DFT results

transition-state theory on RPBE//r2SCAN+rVV10 run on otherwise uncovered (10-10) surface of Al0.25Ga0.75N, reaction CH3* + H* → CH4(g) (recombinative desorption) at two bonded surface atoms (Ga-CH3 and N-H), 1.29 nm² supercell (remark: r2SCAN+rVV10 missed its lab check on barriers; one random arrangement of the alloy) finished: lg(k/s⁻¹) at 700 °C = 1.2, lg(k/s⁻¹) at 900 °C = 3.2, lg(k/s⁻¹) at 1100 °C = 4.6
transition-state theory on ωB97M-V//r2SCAN+rVV10 run on hydroxylated β-Ga2O3(010) surface (5.8 terminal OH nm⁻², 5.8 bridging OH nm⁻²), reaction O-H* + (O)2GaMe* → (O)3Ga* + CH4 (later ligand exchange; following O-H* + GaMe3 → O-GaMe2* + CH4 and then O-H* + O-GaMe2* → (O)2GaMe* + CH4; the grafted Ga is bonded to two O and two OH of the surface), 1.37 nm² supercell (remark: r2SCAN+rVV10 missed its lab check on barriers) finished: lg(k/s⁻¹) at 100 °C = -9.3, lg(k/s⁻¹) at 200 °C = -4.7, lg(k/s⁻¹) at 300 °C = -1.7, lg(k/s⁻¹) at 400 °C = 0.5
transition-state theory on r2SCAN+rVV10 run on hydroxylated wurtzite ZnO(0001), with 5.6 bridging OH per nm², reaction O-ZnEt* + O3 → O-Zn(OOOEt)* (oxidant's insertion; following O-H* + ZnEt2 → O-ZnEt* + C2H6; the grafted Zn is bonded to one O and one OH of the surface), 1.08 nm² cell (remark: not checked against measurements; an electron probably moves on adsorption; its electronic state is in doubt; one determinant describes ozone poorly; the polar slab has an unscreened field; the surface has already gained unpaired spins) finished: log k (base 10, s⁻¹) referenced to the adsorbed state, T = 100 °C = 8.2, log k (base 10, s⁻¹) referenced to the adsorbed state, T = 200 °C = 9.3, log k (base 10, s⁻¹) referenced to the adsorbed state, T = 300 °C = 10.1, log k (base 10, s⁻¹) referenced to the adsorbed state, T = 400 °C = 10.6
transition-state theory on HSE06-D3(BJ)//r2SCAN+rVV10 with a ωB97M-V cluster correction run on Si0.5Ge0.5(100), with OH on each dimer's Si and H on its Ge, on alternate sides of the row, reaction O-H* + MoO2Cl2 → O-MoO2Cl* + HCl (first ligand exchange), 1.22 nm² supercell (remark: r2SCAN+rVV10 missed its lab check on barriers; one random arrangement of the alloy) finished: log k (base 10, s⁻¹) referenced to the adsorbed state, T = 400 °C = 7.9
transition-state theory on rev-vdW-DF2//r2SCAN+rVV10 run on Si(001)-2x1:H containing one surface Sn atom, placed at the closest like site that is not a bonded neighbour of the reaction site, reaction H* + H* → H2(g) (recombinative desorption) at the two atoms of one dimer (Si-H and Si-H), 2.36 nm² supercell (remark: r2SCAN+rVV10 missed its lab check on barriers) finished: lg(k/s⁻¹) at 400 °C = -4.9, lg(k/s⁻¹) at 600 °C = -0.7, lg(k/s⁻¹) at 800 °C = 2.0, lg(k/s⁻¹) at 1000 °C = 3.8
transition-state theory on r2SCAN+rVV10 run on clean Ge(001)-2×1, reaction In (second layer) + Ge (top layer) → In (top layer) + Ge (second layer) (direct exchange between the top two layers; the two bonded atoms swap places directly, with no adatom or vacancy to help), 2.56 nm² cell (remark: not checked against measurements) finished: log10 k (s⁻¹) for barrier crossing starting from an intermediate, 300 °C = 5.7, log10 k (s⁻¹) for barrier crossing starting from an intermediate, 400 °C = 6.8, log10 k (s⁻¹) for barrier crossing starting from an intermediate, 500 °C = 7.6
transition-state theory on rev-vdW-DF2//r2SCAN+rVV10 run on Si(100)-(2×1), with one H on each dimer atom, reaction Si-H* + AlMe2Cl → Si-AlMeCl* + CH4 (ligand exchange on a hydrogen-ended surface), 1.18 nm² cell (remark: not checked against measurements) finished: decadic logarithm of the unimolecular rate constant (s⁻¹) for reaction of the adsorbed complex at 300 °C = 2.5, decadic logarithm of the unimolecular rate constant (s⁻¹) for reaction of the adsorbed complex at 400 °C = 3.9
transition-state theory on HSE06-D3(BJ)//r2SCAN+rVV10 run on clean GaN(0001) with N adatoms, reaction 2 N (adatoms) → N2(g) (desorption of a group V dimer) at two adatoms in neighbouring hollows (bare N and bare N), not counting the cost of moving one adatom there from the 2×2 pattern, 1.05 nm² cell (remark: not checked against measurements; a spin crossing wasn't calculated; its electronic state is in doubt) finished: lg(k/s⁻¹) at 700 °C = -1.0, lg(k/s⁻¹) at 900 °C = 1.5, lg(k/s⁻¹) at 1100 °C = 3.3
transition-state theory on r2SCAN+rVV10 run on adsorbate-free GaN(10-10) with one Sc incorporated in the top layer at the closest like site not bonded to the reaction center, reaction NH3(g) → NH2* + H* (dissociative adsorption; NH2 goes to the Ga atom and H to the N atom) at two bonded surface atoms (bare Ga and bare N), 1.32 nm² supercell (remark: this method missed its lab check on barriers; the adsorbed state is at another site) finished: log k (base 10, s⁻¹) referenced to the adsorbed state, T = 700 °C = 9.0, log k (base 10, s⁻¹) referenced to the adsorbed state, T = 900 °C = 9.8, log k (base 10, s⁻¹) referenced to the adsorbed state, T = 1100 °C = 10.3
transition-state theory on rev-vdW-DF2//r2SCAN+rVV10 run on H-covered silicon (001) surface with 2×1 periodicity, apart from the reaction site, containing one subsurface Sb atom just under the reaction site, reaction Si2H6(g) → SiH3* + SiH3* (dissociative adsorption) at the two atoms of one dimer (bare Si and bare Si), 2.36 nm² supercell (remark: r2SCAN+rVV10 missed its lab check on barriers; a lower path may exist) finished: log k (base 10, s⁻¹) referenced to the adsorbed state, T = 800 °C = 6.1, log k (base 10, s⁻¹) referenced to the adsorbed state, T = 1000 °C = 7.0
transition-state theory on rev-vdW-DF2//r2SCAN+rVV10 run on Ge(100)-(2×1), with one H on each dimer atom, reaction Ge-H* + Hf(NMe2)4 → Ge-Hf(NMe2)3* + HNMe2 (ligand exchange on a hydrogen-ended surface), 1.28 nm² cell (remark: not checked against measurements) finished: log k (base 10, s⁻¹) referenced to the adsorbed state, T = 100 °C = 10.1, log k (base 10, s⁻¹) referenced to the adsorbed state, T = 200 °C = 10.6, log k (base 10, s⁻¹) referenced to the adsorbed state, T = 300 °C = 11.0, log k (base 10, s⁻¹) referenced to the adsorbed state, T = 400 °C = 11.3
transition-state theory on HSE06-D3(BJ)//r2SCAN+rVV10 run on hydroxylated (111) surface of bixbyite-type In2O3, bearing 3.4 bridging OH groups per square nanometre, reaction O-H* + Sn(NMe2)4 → O-Sn(NMe2)3* + HNMe2 (first ligand exchange), 1.78 nm² supercell (remark: r2SCAN+rVV10 missed its lab check on barriers; a barrierless path may exist) finished: log k (base 10, s⁻¹) referenced to the adsorbed state, T = 100 °C = 11.4, log k (base 10, s⁻¹) referenced to the adsorbed state, T = 200 °C = 11.7, log k (base 10, s⁻¹) referenced to the adsorbed state, T = 300 °C = 12.0, log k (base 10, s⁻¹) referenced to the adsorbed state, T = 400 °C = 12.1
transition-state theory on ωB97M-V//r2SCAN+rVV10 run on a-Al2O3 surface, F surface density 7.2 nm⁻², ligand transfer F* + Hacac → acac* + HF, which hands acac to a top Al atom (originally bonded to 2 O and 2 F), 1.11 nm² supercell (remark: r2SCAN+rVV10 missed its lab check on barriers; a higher saddle may lie on the way; one patch of a glass that a learned potential made; the barrier may be largely the molecule's release from another site; the surface is metastable, as it has a lower form) finished: common logarithm of the elementary-step rate constant in s⁻¹ at 150 °C, referenced to the adsorbed state = -2.1, common logarithm of the elementary-step rate constant in s⁻¹ at 250 °C, referenced to the adsorbed state = 0.7, common logarithm of the elementary-step rate constant in s⁻¹ at 350 °C, referenced to the adsorbed state = 2.6
transition-state theory on HSE06-D3(BJ)//r2SCAN+rVV10 run on AlN(10-10), with one NH2 on each top Al and one H on each top N, reaction N-AlEt2* + N2H4 → N-AlEt(NHNH2)* + C2H6 (co-reactant's ligand exchange; following N-H* + AlEt3 → N-AlEt2* + C2H6; the grafted Al is bonded to one N and one NH2 of the surface), 0.93 nm² cell (remark: r2SCAN+rVV10 missed its lab check on barriers) finished: log k (base 10, s⁻¹) referenced to the adsorbed state, T = 100 °C = -6.2, log k (base 10, s⁻¹) referenced to the adsorbed state, T = 200 °C = -2.3, log k (base 10, s⁻¹) referenced to the adsorbed state, T = 300 °C = 0.3, log k (base 10, s⁻¹) referenced to the adsorbed state, T = 400 °C = 2.1
transition-state theory on HSE06-D3(BJ)//r2SCAN+rVV10 run on α-cristobalite SiO2(101) with 4.9 single silanols per nm², reaction O-AlMe2* → O-Al(CH2)* + CH4 (hydrogen transfer between ligands; following O-H* + AlMe3 → O-AlMe2* + CH4; the grafted Al is bonded to one O and one OH of the surface), 1.63 nm² cell (remark: not checked against measurements; a lower path may exist) finished: lg(k/s⁻¹) at 100 °C = -28.4, lg(k/s⁻¹) at 200 °C = -19.6, lg(k/s⁻¹) at 300 °C = -13.9, lg(k/s⁻¹) at 400 °C = -9.8
transition-state theory on RPBE//r2SCAN+rVV10 run on Nb(110) with 7.3 F/nm² on the terrace, etch step *NbOF + *F → NbOF2(g) (the Nb is an adatom, and takes F from the terrace), 1.23 nm² supercell (remark: not checked against measurements; the products lie above the transition state) finished: log10[k(25 °C)/s⁻¹] for crossing the barrier = 1.3, log10[k(250 °C)/s⁻¹] for crossing the barrier = 6.5, log10[k(600 °C)/s⁻¹] for crossing the barrier = 9.2
transition-state theory on HSE06-D3(BJ)//r2SCAN+rVV10 run on otherwise H-passivated 4H-SiC(000-1), reaction SiH2(g) + CH3* → CH2(SiH3)* (insertion in a surface bond) at a surface C atom, H on an adjacent C, 0.98 nm² surface cell (remark: not checked against measurements) finished: log k (base 10, s⁻¹) referenced to the adsorbed state, T = 1100 °C = 9.5, log k (base 10, s⁻¹) referenced to the adsorbed state, T = 1350 °C = 10.0, log k (base 10, s⁻¹) referenced to the adsorbed state, T = 1600 °C = 10.3
transition-state theory on RPBE//r2SCAN+rVV10 run on Cu(111) with 1.1 Cl/nm² on the terrace, etch step *CuCl + *Cl → CuCl2(g) (the Cu is an adatom, and takes Cl from the terrace), 0.88 nm² supercell (remark: not checked against measurements; a higher saddle may lie on the way; the products lie above the transition state; the saddle may be that of another motion) finished: log10[k(25 °C)/s⁻¹] for crossing the barrier = 9.3, log10[k(250 °C)/s⁻¹] for crossing the barrier = 10.7, log10[k(600 °C)/s⁻¹] for crossing the barrier = 11.5
transition-state theory on RPBE//r2SCAN+rVV10 run on monoclinic-phase HfO2(-111) with no adsorbates, reaction ZrCl4 → ZrCl3* + Cl* (dissociative adsorption), 1.31 nm² supercell (remark: r2SCAN+rVV10 missed its lab check on barriers) finished: log k (base 10, s⁻¹) referenced to the adsorbed state, T = 100 °C = 6.0, log k (base 10, s⁻¹) referenced to the adsorbed state, T = 200 °C = 7.4, log k (base 10, s⁻¹) referenced to the adsorbed state, T = 300 °C = 8.4, log k (base 10, s⁻¹) referenced to the adsorbed state, T = 400 °C = 9.0
transition-state theory on r2SCAN+rVV10 run on otherwise uncovered (10-10) surface of InN, reaction Mg(C5H5)2(g) + NH2* → NH(MgC5H5)* + C5H6(g) (exchange with a surface group; the two bonds swap partners) at a surface In atom, H on an adjacent N, 1.61 nm² surface cell (remark: not checked against measurements; a higher saddle may lie on the way; a lower path may exist; the saddle covers only a later part of the step; the surface rearranged as it relaxed) finished: log10[k(400 °C)/s⁻¹], starting from the first state of the path = -4.3, log10[k(550 °C)/s⁻¹], starting from the first state of the path = -1.1, log10[k(700 °C)/s⁻¹], starting from the first state of the path = 1.1
transition-state theory on rev-vdW-DF2//r2SCAN+rVV10 run on otherwise H-covered Si(001)-2×1, reaction Si2H6(g) → SiH3* + SiH3* (dissociative adsorption; SiH3 goes to the As atom and SiH3 to the Si atom) at the two atoms of one dimer (bare Si and bare As), 2.36 nm² cell (remark: r2SCAN+rVV10 missed its lab check on barriers) finished: log k (base 10, s⁻¹) referenced to the adsorbed state, T = 800 °C = 10.5, log k (base 10, s⁻¹) referenced to the adsorbed state, T = 1000 °C = 10.8
transition-state theory on ωB97M-V//r2SCAN+rVV10 run on β-Si3N4(0001) bearing 6.0 NH2 groups and 6.0 NH groups per nm², reaction N-H* + N-Hf(NEtMe)3* → (N)2Hf(NEtMe)2* + HNEtMe (later ligand exchange; following N-H* + Hf(NEtMe)4 → N-Hf(NEtMe)3* + HNEtMe; the grafted Hf is bonded to one NH and one NH2 of the surface), 1.50 nm² supercell (remark: r2SCAN+rVV10 missed its lab check on barriers) finished: lg(k/s⁻¹) at 100 °C = 4.8, lg(k/s⁻¹) at 200 °C = 6.5, lg(k/s⁻¹) at 300 °C = 7.6, lg(k/s⁻¹) at 400 °C = 8.4
transition-state theory on rev-vdW-DF2//r2SCAN+rVV10 run on clean GaSb (110), reaction N (adatom) + Sb (top layer) → N (top layer) + Sb (adatom) (an adatom's exchange into the top layer), 1.58 nm² supercell (remark: not checked against measurements; other bonds change too) finished: lg(k/s⁻¹) at 400 °C = 9.4, lg(k/s⁻¹) at 550 °C = 9.9, lg(k/s⁻¹) at 700 °C = 10.3
transition-state theory on RPBE//r2SCAN+rVV10 run on clean GaN (10-10), reaction Al (adatom) + Ga (top layer) → Al (top layer) + Ga (adatom) (an adatom's exchange into the top layer), 1.32 nm² supercell (remark: not checked against measurements) finished: lg(k/s⁻¹) at 700 °C = 7.5, lg(k/s⁻¹) at 900 °C = 8.4, lg(k/s⁻¹) at 1100 °C = 9.0
transition-state theory on RPBE//r2SCAN+rVV10 run on adsorbate-free Ge-terminated Si(001) surface with 2×1 periodicity, reaction C (adatom) + Ge (top layer) → C (top layer) + Ge (adatom) (an adatom's exchange into the top layer), 2.36 nm² supercell (remark: not checked against measurements) finished: lg(k/s⁻¹) at 400 °C = 6.5, lg(k/s⁻¹) at 600 °C = 7.9, lg(k/s⁻¹) at 800 °C = 8.8, lg(k/s⁻¹) at 1000 °C = 9.4
transition-state theory on ωB97M-V//r2SCAN+rVV10 run on hydroxylated ZrO2 (monoclinic) (-111), 4.5 bridging OH/nm^2, reaction O-H* + O-Zr(NEtMe)3* → (O)2Zr(NEtMe)2* + HNEtMe (later ligand exchange; following O-H* + Zr(NEtMe)4 → O-Zr(NEtMe)3* + HNEtMe; the grafted Zr is bonded to two O of the surface), 1.33 nm² supercell (remark: r2SCAN+rVV10 missed its lab check on barriers; the products lie above the transition state) finished: lg(k/s⁻¹) at 100 °C = -3.5, lg(k/s⁻¹) at 200 °C = 0.0, lg(k/s⁻¹) at 300 °C = 2.4, lg(k/s⁻¹) at 400 °C = 4.0
transition-state theory on rev-vdW-DF2//r2SCAN+rVV10 run on bare Ru(0001), reaction HfCl4 → HfCl3* + Cl* (dissociative adsorption), 1.01 nm² cell (remark: r2SCAN+rVV10 missed its lab check on barriers) finished: log k (base 10, s⁻¹) referenced to the adsorbed state, T = 100 °C = 12.0, log k (base 10, s⁻¹) referenced to the adsorbed state, T = 200 °C = 12.1, log k (base 10, s⁻¹) referenced to the adsorbed state, T = 300 °C = 12.2, log k (base 10, s⁻¹) referenced to the adsorbed state, T = 400 °C = 12.2